Calculated properties

| Formula | Symmetry | Case | Functional | Remark | Result |
|---|---|---|---|---|---|
| (100)-oriented V₂O₃ surface | C2/m, No. 12 | 9.9 Å film | PBEsol+DMFT | - | largest lasting moment of a d shell in the paramagnet 0.647 μB; largest instantaneous moment of a d shell 1.780 μB; mass enhancement of the quasiparticles 1.787 |
| (100)-oriented LaCo₂AsN surface | Cmcm, No. 63 | 5.6 Å film | PBEsol+DMFT | - | largest lasting moment of a d shell in the paramagnet 0.676 μB; largest instantaneous moment of a d shell 1.608 μB; mass enhancement of the quasiparticles 1.887 |
| PdCuBr₆ | C2/m, No. 12 | nanosheet, 1 layer | PBEsol+DMFT | - | largest lasting moment of a d shell in the paramagnet 0.034 μB; largest instantaneous moment of a d shell 1.000 μB; mass enhancement of the quasiparticles 1.004 |
| α-NiMoO₄ | C2/m, No. 12 | silicon-on-nickel substitution (Si_{Ni}) (site 2 of 2), 1 in 4 | PBEsol+DMFT | - | largest lasting moment of a d shell in the paramagnet 1.828 μB; largest instantaneous moment of a d shell 1.893 μB |
| (001)-oriented cubic CrN surface | - | 6.1 Å film | PBEsol+DMFT | not the ground state | largest lasting moment of a d shell in the paramagnet 2.852 μB; largest instantaneous moment of a d shell 3.086 μB |
| MgMn2P2O8F2 | P-1 | Sn substituting for P, 1 in 4 | PBEsol+DMFT | - | largest lasting moment of a d shell in the paramagnet 3.958 μB; largest instantaneous moment of a d shell 4.031 μB |
| (100)-oriented CaNi₂O₅ surface | Pmmn, No. 59 | 8.9 Å film | PBEsol+DMFT | - | largest lasting moment of a d shell in the paramagnet 1.334 μB; largest instantaneous moment of a d shell 1.586 μB |
| Li₂MgMnF₆ | R3, No. 146 | lead-on-lithium substitution (Pb_{Li}) (site 1 of 2), 1 in 8 | PBEsol+DMFT | - | largest lasting moment of a d shell in the paramagnet 4.918 μB; largest instantaneous moment of a d shell 4.926 μB |
| Hf₆FeCo₂N₆ | Fmmm, No. 69 | - | PBEsol+DMFT | - | largest lasting moment of a d shell in the paramagnet 0.437 μB; largest instantaneous moment of a d shell 1.572 μB; mass enhancement of the quasiparticles 1.875 |
| InNbO4 | P2/c | Mo substituting for Nb, 1 in 4 | PBEsol+DMFT | - | largest lasting moment of a d shell in the paramagnet 0.855 μB; largest instantaneous moment of a d shell 1.622 μB |
| L12 VPt₃ | - | iron-on-platinum substitution (Fe_{Pt}), 1 in 24 | PBEsol+DMFT | - | largest lasting moment of a d shell in the paramagnet 2.116 μB; largest instantaneous moment of a d shell 2.537 μB |
| V₃Fe₄Ga | Pmmm, No. 47 | - | PBEsol+DMFT | - | largest lasting moment of a d shell in the paramagnet 1.051 μB; largest instantaneous moment of a d shell 1.974 μB; mass enhancement of the quasiparticles 1.977 |